orthorhombic BrClCsIPb in Pmmm was studied in SevenNet-0 (machine-learned potential), where its mixing energy relative to CsPbCl$_{2}$Br and CsPbI$_{2}$Br in the P4/mmm structure equals 5.396 meV per atom.